Computed values

r2SCAN predicts that NaCl-type AmTe has a V/N of 34.0 Å³/atom.